the gas-phase ligand exchange ScCp2Cl + GeH4 → ScHCp2 + GeH3Cl by collision-limit rate theory on ωB97M-V//ωB97X-D3(BJ) (remark: not checked against measurements; no saddle was found, and the real rate may be far lower) -> log10 of an upper bound on the reaction probability per collision (100 °C, high-pressure limit) -20.0, log10 of an upper bound on the reaction probability per collision (200 °C, high-pressure limit) -15.6, log10 of an upper bound on the reaction probability per collision (300 °C, high-pressure limit) -12.8, log10 of an upper bound on the reaction probability per collision (400 °C, high-pressure limit) -10.7